Computed values

ordered Hf0.5Zr0.5O2 (Cmmm), Ag atom occupying a Hf lattice site (AgHf)
functional: HSE06 hybrid DFT
Ag–O nearest-neighbour bond length for charge -2: 2.15 angstrom
distance of the Ag atom from the lattice site, charge -2: 0.00 angstrom
Ag–O nearest-neighbour bond length for charge -3: 2.24 angstrom
distance of the Ag atom from the lattice site, charge -3: 0.03 angstrom